Task: estimate the r2SCAN result for α-Ga2O3 (R-3c) with In on 3.12% of the Ga sites (1.3×10²¹ cm⁻³) (periodic array of neutral dopants, at the undoped r2SCAN lattice, site symmetry 3) (remark: not checked against measurements).
Answer: average first-shell distance around indium 2.124 Å, distance from In to its closest neighboring atom 2.049 Å, largest distance from In to a nearest neighbor 2.200 Å, In off-center displacement 0.08 Å and average first-shell distance around the replaced atom in the undoped lattice 1.999 Å